First-principles data

An inhibitor layer of (dimethylamino)trimethylsilane (bound by SiMe3(NMe2) + H* → SiC3H9* + C2H7N) on amorphous InGaZnO$_4$ surface bearing 6.9 OH groups per nm² (surface cell area 1.16 nm²) was studied in rev-vdW-DF2//r2SCAN+rVV10 (remark: r2SCAN+rVV10 missed its lab check on layers' densities and losses; one patch of a glass that a learned potential made; the slab has a lower form), where its coverage at saturation, defined by site exhaustion or by further molecules gaining over 0.5 eV less than the first equals 2.6 molecules per nm².